AlRbF4 in Pmmn, orthorhombic / PET-MAD-S 1.6 (machine-learned potential) / relative energy vs. the P4/mbm polymorph: -1.64 meV per atom
cubic SrHfO3 in Pm-3m / r²SCAN / relative energy vs. the P4/mbm polymorph: 19.67 meV per atom